Formula, Symmetry, System, Method, Calculated energy band gap [eV]
In8Sn, I4/mmm, "(001) surface, 10.0 Å film", rMS-RPBEl, 0.0
Ni3Cu2Ga, "Cmmm, orthorhombic", "(100) surface plane, film 3.7 angstroms in thickness", DFT (LDA), 0.0
ordered Ba0.5Ca0.5, "P4/nmm, tetragonal", "(100) surface plane, film 11.7 angstroms in thickness", HSE12s, 0.0
ZrMoWO8, "Cm, monoclinic", -, DFT-HSE06, 4.2
tolovkite (IrSbS), P213, "(001) surface, 6.0 Å film", DFT-HSE06, 1.0
Ga7N3SbAs3, "R3, rhombohedral", -, DFT-HSE06, 1.1
MnTa2F12, "P-1, triclinic", "2D sheet, 2-layer", HSEsol, 5.3
ordered In0.5Ga0.5Se0.5Te0.5, "P3m1, trigonal", -, HISS, 0.9